Computed values

ordered HfSb0.25As0.5P0.25 [No. 187] by DFT (r2SCAN) => DOS near EF (about ±0.2 eV) 0.244 states/eV per atom
HgNa2Se2 [No. 139], neutral point defect Hg_Se, supercell of 25 atoms by DFT (r2SCAN) => theoretical largest Eg near the Fermi energy 1.002 eV, theoretical occupied-unoccupied gap 1.002 eV